Simulation summary

Within r2SCAN+rVV10, K2HgCdSb2 (P-6m2) is found to have a mean atomic volume of 33 Å³/atom.

Al4Fe3Si (P4/mmm) was studied in PBEsol, where its mean atomic volume equals 12 Å³/atom.

La3CI6 (P-1) was studied in r²SCAN, where its mean atomic volume equals 47 Å³/atom.

Within r²SCAN, Ag2Pd6P (Fm-3m) is found to have a mean atomic volume of 16 Å³/atom.